Computed values

We ran PET-MAD-S 1.6 (machine-learned potential) on ScPdAg intermetallic in Cmcm and found that its shear modulus (Hill average) is 30.71 GPa, its Young's modulus (Hill average) is 83.34 GPa, its Poisson's ratio (Hill average) is 0.357, its longitudinal speed of sound in a polycrystal is 4.111 km/s, its transverse speed of sound in a polycrystal is 1.940 km/s and its elastic Debye temperature is 249.9 K.
We ran SevenNet-0 (machine-learned potential) on Ge2 Si2 V1 W1 in Cm and found that its shear modulus (Hill average) is 60.75 GPa, its Young's modulus (Hill average) is 163.7 GPa, its Poisson's ratio (Hill average) is 0.347, its longitudinal speed of sound in a polycrystal is 5.513 km/s, its transverse speed of sound in a polycrystal is 2.668 km/s and its elastic Debye temperature is 369.1 K.
We ran PET-MAD-S 1.6 (machine-learned potential) on BaGa2 intermetallic in I41/amd (remark: doubtful: the cell is unstable against strain in DFT) and found that its shear modulus (Hill average) is 18.78 GPa, its Young's modulus (Hill average) is 48.09 GPa, its elastic constant C11 is 48.36 GPa, its elastic constant C12 is 38.74 GPa, its elastic constant C13 is 18.47 GPa and its elastic constant C33 is 81.49 GPa.
When La2LuNi2 intermetallic in Cmmm is calculated with MACE-MPA-0 (machine-learned potential), the shear modulus (Hill average) is 19.97 GPa, the Young's modulus (Hill average) is 53.31 GPa, the Poisson's ratio (Hill average) is 0.335, the longitudinal speed of sound in a polycrystal is 3.219 km/s, the transverse speed of sound in a polycrystal is 1.605 km/s and the elastic Debye temperature is 184.8 K.
We ran PET-MAD-S 1.6 (machine-learned potential) on KNaLi2Te2 in P4mm and found that its shear modulus (Hill average) is 12.72 GPa, its Young's modulus (Hill average) is 32.29 GPa, its elastic constant C11 is 49.82 GPa, its elastic constant C12 is 6.30 GPa, its elastic constant C13 is 16.83 GPa and its elastic constant C33 is 31.24 GPa.
We ran PET-MAD-S 1.6 (machine-learned potential) on the magnesium rhodium lead silicide Mg4Rh4PbSi3 in I4mm and found that its shear modulus (Hill average) is 42.23 GPa, its Young's modulus (Hill average) is 110.1 GPa, its elastic constant C11 is 186.7 GPa, its elastic constant C12 is 30.18 GPa, its elastic constant C13 is 64.83 GPa and its elastic constant C33 is 148.9 GPa.
When ordered YTiSi0.5Ge0.5 in Imma is calculated with MACE-MPA-0 (machine-learned potential), the shear modulus (Hill average) is 53.93 GPa, the Young's modulus (Hill average) is 133.2 GPa, the highest zone-centre vibration of the computed cell is 276.6 cm⁻¹, the energy of mixing from YTiGe and YTiSi in the P4/nmm structure is 1.370 meV/atom, the Poisson's ratio (Hill average) is 0.235 and the longitudinal speed of sound in a polycrystal is 5.564 km/s.
We ran PET-OMAD-S (machine-learned potential) on CuAlS2 in P-4m2 and found that its shear modulus (Hill average) is 32.91 GPa, its Young's modulus (Hill average) is 87.84 GPa, its elastic constant C11 is 146.9 GPa, its elastic constant C12 is 47.72 GPa, its elastic constant C13 is 73.74 GPa and its elastic constant C33 is 113.0 GPa.
We ran PBEsol on the lutetium titanium tantalum oxide LuTi2TaO8 in I-4m2 and found that its shear modulus (Hill average) is 61.31 GPa, its Young's modulus (Hill average) is 166.9 GPa, its elastic constant C11 is 341.0 GPa, its elastic constant C12 is 103.8 GPa and its elastic constant C13 is 131.8 GPa.
When Ag2 As1 Cu1 S4 in I-4 is calculated with MACE-MPA-0 (machine-learned potential), the shear modulus (Hill average) is 15.12 GPa, the Young's modulus (Hill average) is 41.37 GPa, the elastic constant C11 is 67.41 GPa, the elastic constant C12 is 49.67 GPa, the elastic constant C13 is 45.10 GPa and the elastic constant C33 is 59.46 GPa.
When Sc4P3N in Pm-3m is calculated with HISS, the shear modulus (Hill average) is 89.24 GPa, the Young's modulus (Hill average) is 214.4 GPa, the highest zone-centre vibration of the computed cell is 394.2 cm⁻¹, the Poisson's ratio (Hill average) is 0.202, the longitudinal speed of sound in a polycrystal is 8.243 km/s and the transverse speed of sound in a polycrystal is 5.040 km/s.
When BaPb3F8 in Pm-3m is calculated with PET-MAD-S 1.6 (machine-learned potential), the shear modulus (Hill average) is 25.29 GPa, the Young's modulus (Hill average) is 67.89 GPa, the elastic constant C11 is 107.0 GPa, the elastic constant C12 is 54.21 GPa, the elastic constant C44 is 24.58 GPa and the highest zone-centre vibration of the computed cell is 321.0 cm⁻¹.